Simulation summary

[transition-state theory on HSE06-D3(BJ)//r2SCAN+rVV10] α-cristobalite SiO2(101) surface with a single-silanol density of 4.9 nm⁻², reaction O-H* + SiH2I2 → O-SiH2I* + HI (first ligand exchange), cell cross-section 1.63 nm² parallel to the surface (remark: r2SCAN+rVV10 missed its lab check on barriers): log10 of the rate of crossing the barrier in s⁻¹ (from the gas at 1 Torr, per free site, 100 °C) = -1.8, log10 of the rate of crossing the barrier in s⁻¹ (from the gas at 1 Torr, per free site, 200 °C) = -1.5, log10 of the rate of crossing the barrier in s⁻¹ (from the gas at 1 Torr, per free site, 300 °C) = -1.3, log10 of the rate of crossing the barrier in s⁻¹ (from the gas at 1 Torr, per free site, 400 °C) = -1.1, log10 of the rate constant of crossing the barrier in s⁻¹ (from the adsorbed state, 100 °C) = 2.2, log10 of the rate constant of crossing the barrier in s⁻¹ (from the adsorbed state, 200 °C) = 4.2
[transition-state theory on HSE06-D3(BJ)//r2SCAN+rVV10 with a ωB97M-V cluster correction] (111) face of silicon capped with chlorine atoms, reaction H(g) + Cl* → HCl(g) (abstraction by a radical) at a surface Si atom, cell cross-section 1.15 nm² parallel to the surface (remark: r2SCAN+rVV10 missed its lab check on barriers): log10 of the rate of crossing the barrier in s⁻¹ (from the gas at 1 Torr, per free site, 400 °C) = 2.1, log10 of the rate of crossing the barrier in s⁻¹ (from the gas at 1 Torr, per free site, 600 °C) = 3.1, log10 of the rate of crossing the barrier in s⁻¹ (from the gas at 1 Torr, per free site, 800 °C) = 3.7, log10 of the rate of crossing the barrier in s⁻¹ (from the gas at 1 Torr, per free site, 1000 °C) = 4.1
[transition-state theory on HSE06-D3(BJ)//r2SCAN+rVV10 with a CCSD(T) cluster correction] otherwise H-covered Si(110), reaction GeH4(g) → GeH3* + H* (dissociative adsorption; GeH3 goes to the Si atom and H to the Ge atom) at two bonded surface atoms (bare Si and bare Ge), 1.25 nm² cell (remark: r2SCAN+rVV10 missed its lab check on barriers; a lower path may exist; one fragment hasn't reached its own site): log10 of the rate of crossing the barrier in s⁻¹ (from the gas at 1 Torr, per free site, 400 °C) = 0.4, log10 of the rate of crossing the barrier in s⁻¹ (from the gas at 1 Torr, per free site, 600 °C) = 1.1, log10 of the rate of crossing the barrier in s⁻¹ (from the gas at 1 Torr, per free site, 800 °C) = 1.6, log10 of the rate of crossing the barrier in s⁻¹ (from the gas at 1 Torr, per free site, 1000 °C) = 2.0, log10 of the rate constant of crossing the barrier in s⁻¹ (from the adsorbed state, 400 °C) = 7.7, log10 of the rate constant of crossing the barrier in s⁻¹ (from the adsorbed state, 600 °C) = 8.8